Calculated properties

Within r²SCAN ΔSCF on r²SCAN+rVV10 geometries, a surface Pt atom (bonded to 9 Pt, and to Cl and Ti of the adsorbate; 0.1 Å above the adsorbate-free surface's top heavy atom; one of 2 alike) beside the adsorbed product of the step TiCl4 → TiCl3* + Cl* on clean Pt(111) (coverage 0.94 per nm²) (remark: its lab check passed, but had no case like this; the program warned about the relaxation's electronic state; the product may have lower forms) is found to have a core-level Pt 4f7/2 binding energy (from the Fermi level, calibrated to one measured line) of 70.86 eV, a core-level Pt 4f7/2 binding-energy shift (relative to the substrate's own line) of -0.20 eV, an initial-state part of the Pt 4f7/2 shift (relative to the substrate's own line) of -0.30 eV and a final-state (screening) part of the Pt 4f7/2 shift (relative to the substrate's own line) of 0.10 eV.